Computed values

Compound	Symmetry	Case	Functional	Remark	Result
an adlayer of atomic N on Rh(100)	-	1.16 nm² cell	RPBE//rev-vdW-DF2	the surface itself rearranges; at best metastable in rev-vdW-DF2; may be far too high, as forms that rebuild the surface were set aside	average formation energy per adsorbate at a coverage of 15.5 nm⁻², relative to gas-phase N2 0.94 eV
C_O with added H near the a-HfO2/a-InGaZnO4 interface	-	0.9 Å into the amorphous InGaZnO4 from interface 1	r²SCAN	one site in one model; includes a wider rearrangement of the stack; its depth differs with its charge; an unsure charge correction; not checked against measurements	detachment energy of hydrogen as a free atom when the Fermi level lies at midgap of amorphous InGaZnO4 3.71 eV
splitting of chemisorbed CH3N(CH3)CH2CH2NCH3 into adsorbed CH3N(CH3)CH2CHNCH3 and a hydrogen adatom on Al-terminated Ni2Al3(10-11)	-	-	optB88-vdW//rev-vdW-DF2	the same calculation in rev-vdW-DF2 missed its lab check	reaction barrier measured from the adsorbed reactant 1.37 eV
anatase (TiO2)	-	Ni dopant on a Ti site, net spin 1 μB at charge +1 and 0 μB at charge 0	DD-r2SCAN	the same atoms are lower as another defect	ΔQ in the one-dimensional configuration coordinate diagram (+1/0) 2.57 amu^½ Å; max. atomic displacement, +1/0 0.28 Å
tetragonal HfSiO4	I4_1/amd, no. 141	Y-B pair (Y_Hf–B_Si), in its lowest form at each charge	HSE	the pair may not be bound; the supercell may bias an open shell's anisotropy; a charge isn't stable at this strain; not checked against measurements	Fermi level above EV at which the stable charge state changes between -1 and -2, for a hydrostatic volume change of +1.5% 1.604 eV; (-1/-2) charge transition level above the VBM at +2% biaxial strain in the (001) plane 1.522 eV; ε(-1/-2) − E_VBM for the lowest-energy orientation under [100] uniaxial stress at +1% strain 1.600 eV
molecular O2 at an interstitial site in a-Ga-Zn-O (Ga:Zn atomic ratio 5:1)	-	at a site beside a void where it rests at charge 0 as a triplet O2 molecule, with O bonded to no metal, and O bonded to no metal	HSE	a learned potential made the glass; not checked against measurements, and a related check on crystals missed; one site in one model	charge-state transition level (0/2−) under the CBM 1.19 eV; charge-state transition level (0/−) under the CBM 1.53 eV
amorphous In-Ga-Zn oxide (In:Ga:Zn = 2:1:3)	-	In atom (bonded to 6 O; 2.53 Å from the defect) at interstitial H (charge +1; as a hydroxyl; nearest metals Zn at 2.4 Å, Zn at 2.4 Å, In at 2.5 Å, In at 2.6 Å and In at 2.7 Å)	HSE06 on r2SCAN geometries	such values missed their lab check, which had only other elements; a learned potential made the glass; the sign means little, as η is near 1	¹¹⁵In nuclear quadrupole coupling constant (C_Q) -168 MHz
amorphous In-Ga-Zn oxide (In:Ga:Zn = 1:2:1)	-	O atom (bonded to 1 In, 1 Ga and 2 Zn; to 1 In, 1 Ga and 1 Zn without the defect; 3.02 Å from the defect) at an O vacancy with one H 3.9 Å away (charge -1; as H on metal; the missing O was bonded to 1 In and 2 Ga; the metals nearest to the vacant site are In at 1.4 Å, Ga at 1.7 Å, Zn at 2.2 Å, Ga at 2.8 Å and Zn at 3.6 Å)	r²SCAN	such values missed their lab check; a learned potential made the glass; metals trap two of the electrons, and in HSE06 such forms are almost never as stable as charge +1	C_Q(¹⁷O) 2.28 MHz; EFG tensor asymmetry 0.27
one P atom on free-standing monolayer h-BN with a single B vacancy whose 3 rim atoms are replaced by O	-	-	transition-state theory on RPBE-D3(0) on r2SCAN+rVV10 geometries	not checked against measurements; bonds of the sheet break open; the atom probably desorbs more easily than it passes; assumes that the spin changes freely; rough, by a factor of ten or more; no tunnelling	log10 of the rate constant in s⁻¹ for crossing the barrier through the sheet from the landing site at 25 °C -25.2; log10 of the rate constant in s⁻¹ for crossing the barrier through the sheet from the landing site at 400 °C -5.4
H at the Σ9 (114)[1-10] symmetric tilt grain boundary in bcc W	-	interstitial, 4.69 solute atoms per nm²	LAK + Landauer transport	the same calculation in r2SCAN missed its lab check on pure metals' clean boundaries; the functionals differ widely on the added resistance; may not be converged	ΔRA relative to the clean boundary 0.030 fΩ m²; specific resistance 1.57 fΩ m²; average probability of electron reflection 54.6 %; specific Landauer conductance (per unit area) 0.3474 ×10¹⁵ S/m²
tetragonal rutile SnO2	-	Sb-In pair (Sb_Sn–In_Sn), charge +1, spin 1/2, about Cs symmetry, nucleus: Sb with 6 O at 1.96 to 2.01 Å, part of the defect, 5.08 Å from the atom with the most spin	r2SCAN on HSE06 geometries	-	CQ(¹²¹Sb) 59.2 MHz; N↑ − N↓ in the atom's Voronoi cell 0.000 electrons
monoclinic ZrO2	-	Ru dopant on a Zr site, charge 0, spin 1, about C1 symmetry, nucleus: O with 3 Zr at 2.07 to 2.15 Å, 2.8 Å from the atom with the most spin	HSE	-	p contribution to the site's PAW-sphere spin magnetisation 0.018 electrons
Ga2O3 in the amorphous phase	-	O atom (bonded to 3 Ga; 2.67 Å from the defect) at an O vacancy holding one H (charge +1; as H on metal; the missing O was bonded to 3 Ga; nearest metals Ga at 1.7 Å, Ga at 1.9 Å, Ga at 2.3 Å, Ga at 3.0 Å and Ga at 3.7 Å)	HSE06 on r2SCAN geometries	such values missed their lab check; a learned potential made the glass	C_Q(¹⁷O) 6.98 MHz
θ-Al2O3	C2/m	Mg on Al's site next to interstitial H, charge 0, C1 symmetry, local vibrational mode: the 2nd highest of 2, a bend or wag of H across its bond to O	r²SCAN	-	proportion of the vibrational mode's kinetic energy localised on the hydrogen of the defect 0.93; normalized kinetic energy distribution (KED) weight in the mode for a neighboring O atom 0.99 Å away from the defect's H 0.04
SiH3Cl adsorbate on RhSi(011) in the MnP structure type (axis setting b < a < c), Si-terminated and precovered with 8.8 Cl atoms per nm²	-	1.58 nm² cell	r2SCAN+rVV10//rev-vdW-DF2	the same calculation in rev-vdW-DF2 missed its lab check on clean surfaces; an adsorbed state may be short-lived; it binds differently on the clean surface	coverage-induced change in adsorption energy from the clean surface (positive if weaker) 0.39 eV
orthorhombic Si2N2O	Cmc2_1, no. 36	Mn dopant on a Si site, charge -2, spin 5/2, about C1 symmetry, nucleus: Si with 1 O at 1.56 Å and 3 N at 1.75 Å, 3.13 Å from the atom with the most spin	HSE	the isotropic part lacks core polarization	²⁹Si isotropic hf coupling (Axx + Ayy + Azz)/3 -4.91 MHz; A_dip(²⁹Si) (A∥ = A_iso + 2A_dip) -0.52 MHz
amorphous indium zinc oxide with an atomic In:Zn ratio of 1:2	-	O atom (bonded to 2 In and 2 Zn; 2.96 Å from the defect) at interstitial H (charge -1; as H on metal; nearest metals Zn at 1.8 Å, In at 2.0 Å, Zn at 2.8 Å, Zn at 3.0 Å and In at 3.0 Å)	LAK on r2SCAN geometries	such values missed their lab check; a learned potential made the glass; usually not the lowest form at this charge	C_Q(¹⁷O) 1.47 MHz
amorphous In-Ga oxide (In:Ga = 2:1)	-	Ga atom (neighbours O at 1.85, 1.87, 2.03 and 2.08 Å; H at 1.80 Å; nearest metal In at 3.20 Å; 1.8 Å from the defect) at an O vacancy holding one H (charge -1; as H on metal; the missing O was bonded to 2 In and 1 Ga; nearest metals Ga at 1.9 Å, In at 2.2 Å, In at 2.3 Å, In at 3.0 Å and In at 3.6 Å)	r²SCAN	such values missed their lab check; a learned potential made the glass; it may ionize in a larger cell; metals trap two of the electrons, and in HSE06 such forms are almost never as stable as charge +1; includes a lasting rearrangement of the glass	⁷¹Ga C_Q -12.8 MHz; EFG tensor asymmetry 0.79
polar orthorhombic (Pca21) ZrO2 with La on 12.5% of the cation sites and W on 6.25% of the cation sites	-	stress-free, one quasi-random Zr26La4W2O64 cell, uniform polarization reversal with oxygen crossing the cation planes, through Pbcm	GGA-PBEsol	the same calculation in r2SCAN+rVV10 missed its lab check; real films switch at far lower fields	forward-switching intrinsic Ec, from the steepest gradient of the energy–polarization path 15.1 MV/cm; intrinsic coercive field from the maximum slope of the switching path, backward 18.4 MV/cm
tetragonal WSi2	I4/mmm, no. 139	C11b structure, in tension along [111], other stresses relaxed	r²SCAN	this method missed its lab check; in r2SCAN an instability sets in before the peak	theoretical tensile strength, taken at the first true-stress peak 42.1 GPa; normalised ideal strength σid/E 0.079
gas-phase reaction between CoCl2 and SiCl3 yielding CoCl and SiCl4 by abstraction	-	-	transition-state theory with Eckart tunneling on PBE0-D3(BJ)//ωB97X-D3(BJ)	not checked against measurements; in ωB97M-V at 300 °C it's limited by collisions, so only an upper bound; overstated, as the saddle lies below the reactants	log10(k∞/cm³ molecule⁻¹ s⁻¹) at 100 °C -9.6; log10(k∞/cm³ molecule⁻¹ s⁻¹) at 200 °C -9.5; log10(k∞/cm³ molecule⁻¹ s⁻¹) at 300 °C -9.5; log10(k∞/cm³ molecule⁻¹ s⁻¹) at 400 °C -9.4
Ru	P6_3/mmc, no. 194	ordered alloy with Hf substituting for 1 of 16 Ru atoms, neutral Ru15Hf cell of symmetry P-6m2, in tension along [0001], other stresses relaxed	r²SCAN	run without spin, though a magnetic state lies lower at the highest stress	true stress in tension at 1% strain 4.95 GPa; true stress in tension at 2.5% strain 11.8 GPa; true stress in tension at 5% strain 21.7 GPa; true stress in tension at 7.5% strain 29.7 GPa; true stress in tension at 10% strain 33.9 GPa; true stress in tension at 12.5% strain 34.1 GPa
Y on Ni's site in amorphous Ni50Ta50	-	mean over sites	r²SCAN	not checked against measurements; a learned potential made the glass; only 1 site gave a value; sites were chosen for an easy hop of the host's atom	hopping barrier to a neighbouring vacant Ni site 0.27 eV
Ta2O5 glass	-	reaction Ta-O + HCl → Ta-Cl + H-O of one molecule with one Ta-O bond, at one 1.89 Å bond picked for a low transition state, with the attacked Ta bonded to 5 O, and the leaving O to 2 Ta at an angle of 160° to the bond	r2SCAN+rVV10	this method missed its lab check on reaction energies; a learned potential made the glass; the search is unsure in glasses with a metal; the attacked bond doesn't fully break	ΔEr with respect to the isolated gas molecule and the empty glass host (exothermic if < 0) 0.00 eV